Within r²SCAN, Pt₅Ru₃ (No. 123) is found to have an average volume of ruthenium atoms by Bader partitioning of 13.0 Å3 and an average volume of platinum atoms by Bader partitioning of 15.6 Å3.
Within r²SCAN, Ni₃La₄C₅ (No. 12) is found to have an average volume of lanthanum atoms by Bader partitioning of 22.3 Å3, an average volume of nickel atoms by Bader partitioning of 16.4 Å3 and an average volume of carbon atoms by Bader partitioning of 12.8 Å3.
Within r²SCAN, SrCaCd2O4 (Cmmm) is found to have an average volume of strontium atoms by Bader partitioning of 15.2 Å3, an average volume of calcium atoms by Bader partitioning of 11.2 Å3, an average volume of cadmium atoms by Bader partitioning of 15.3 Å3 and an average volume of oxygen atoms by Bader partitioning of 14.0 Å3.
HfNi4Al3 (R-3m) was studied in r²SCAN, where its average volume of hafnium atoms by Bader partitioning equals 12.5 Å3, its average volume of nickel atoms by Bader partitioning equals 17.4 Å3 and its average volume of aluminum atoms by Bader partitioning equals 6.9 Å3.
Hg3PaTe2Cl6 (P21/c) was studied in r2SCAN+rVV10, where its average volume of mercury atoms by Bader partitioning equals 26.7 Å3, its average volume of protactinium atoms by Bader partitioning equals 19.6 Å3, its average volume of tellurium atoms by Bader partitioning equals 35.4 Å3 and its average volume of chlorine atoms by Bader partitioning equals 32.1 Å3.
Cu2AuAsSe4 (I-42m) was studied in r²SCAN, where its average volume of copper atoms by Bader partitioning equals 15.0 Å3, its average volume of gold atoms by Bader partitioning equals 26.0 Å3, its average volume of arsenic atoms by Bader partitioning equals 19.8 Å3 and its average volume of selenium atoms by Bader partitioning equals 26.3 Å3.
Within r²SCAN, ordered Ba₂.₅Ca₀.₅Au₂ (No. 12) is found to have an average volume of barium atoms by Bader partitioning of 43.7 Å3, an average volume of calcium atoms by Bader partitioning of 16.0 Å3 and an average volume of gold atoms by Bader partitioning of 45.5 Å3.
Within r²SCAN, GaZr₄Ge (No. 97) is found to have an average volume of zirconium atoms by Bader partitioning of 19.1 Å3, an average volume of gallium atoms by Bader partitioning of 21.6 Å3 and an average volume of germanium atoms by Bader partitioning of 23.3 Å3.